| Crystal | Space group | System | Functional | Result | measured |
|---|---|---|---|---|---|
| trigonal WHfS2Se2 | P3m1, #156 | - | optB88-vdW | density of states within about 0.2 eV of the Fermi level 0.282 states/eV per atom | - |
| YbCo2Ga2 | I4/mmm | -3% biaxial strain in the (001) plane, other dimensions held | r2SCAN meta-GGA | mean distance to the nearest neighbour 2.437 Å; shortest distance from Co to its first shell of neighbours 2.290 Å; longest distance from Co to its first shell of neighbours 2.290 Å | - |
| trigonal Sc2CF2 | P-3m1, #164 | - | vdW-DF-cx | shear modulus (Hill average) 50.61 GPa; Young's modulus (Hill average) 118.9 GPa; elastic constant C11 257.6 GPa; elastic constant C12 64.74 GPa; elastic constant C13 32.89 GPa | - |
| rhombohedral Fe6Si | R-3m, #166 | FM state | r2SCAN meta-GGA | lattice constant a 4.020 Å; lattice constant c 17.17 Å; density 7.529 g/cm³; mean distance to the nearest neighbour 2.432 Å | - |
| Pb2MgSeTe2 | I4/mmm | - | OFR2 | electron effective mass 0.21 m_e | - |
| trigonal HfZrSiO6 | P3m1, #156 | lattice fixed to that of HfZrTiO6 | r2SCAN meta-GGA | hole mass (harmonic mean over directions) 1.347 m_e | - |
| orthorhombic-II HfO2 | - | - | GGA-PBEsol | computed smallest direct gap 3.248 eV | HfO2 (phase not stated): smallest direct gap 5.9 eV |
| hexagonal Ti5Ta | P-62m, #189 | +2.4% uniaxial deformation along [0001] | r2SCAN meta-GGA | volume 18 Å³/atom | - |
| cubic Y3Tl | Pm-3m, #221 | biaxially strained by -0.75% in the (111) plane | r2SCAN meta-GGA | density of states within about 0.2 eV of the Fermi level 1.476 states/eV per atom; mean Fermi velocity 2.304 10⁵ m/s; energy relative to the unstrained cell 0.908 meV/atom; mean in-plane stress, positive in tension -0.739 GPa | - |
| monoclinic ScY2AlGaN5 | Cm, #8 | - | r2SCAN meta-GGA | computed smallest direct gap 2.694 eV | - |
| CsSnH | P21/m | - | PET-OMat-S (machine-learned potential) | shear modulus (Hill average) 6.43 GPa; Young's modulus (Hill average) 16.01 GPa; Poisson's ratio (Hill average) 0.244; longitudinal speed of sound in a polycrystal 2.190 km/s; transverse speed of sound in a polycrystal 1.273 km/s; elastic Debye temperature 128.3 K | - |
| hexagonal RbYbS2 | P63/mmc, #194 | - | HSE06 hybrid DFT | density 5.111 g/cm³; mean distance to the nearest neighbour 2.862 Å; lattice constant a 3.981 Å; lattice constant c 15.28 Å; mean distance from the Rb site to its 6 nearest neighbours 3.306 Å | - |
| hexagonal Co3Ni | P-6m2, #187 | - | PBEsol+DMFT | largest lasting moment of a d shell in the paramagnet 0.769 μB; largest instantaneous moment of a d shell 1.612 μB; mass enhancement of the quasiparticles 2.112 | - |
| Mg8SSe7 | P3m1 | -1.5% biaxial strain in the (0001) plane | evGW0@r2SCAN | computed smallest direct gap 4.505 eV | - |
| rhombohedral Cr3Se4 | R-3, #148 | - | PBEsol+DMFT | largest lasting moment of a d shell in the paramagnet 0.418 μB; largest instantaneous moment of a d shell 1.994 μB; mass enhancement of the quasiparticles 1.401 | - |
| monoclinic ScAg2SbS4 | P2/m, #10 | - | PET-MAD-S 1.6+D3(BJ) (machine-learned potential) | lowest optical phonon at the zone centre (negative if imaginary) 34.24 cm⁻¹ | - |